- gaseous Ni(CH3N(CH3)NH)Cp: PBE0-D3(BJ)//ωB97X-D3(BJ) singlet–triplet gap (ET − ES) 14.4 kJ/mol
- gaseous Ni(SiHCl2)(tmeda)Cl, tmeda: tetramethylethylenediamine: ωB97M-V//ωB97X-D3(BJ) singlet–triplet gap (ET − ES) 8.9 kJ/mol
- gaseous MoH2(EtCp)I: ωB97M-V//ωB97X-D3(BJ) singlet–triplet gap (ET − ES) 26.0 kJ/mol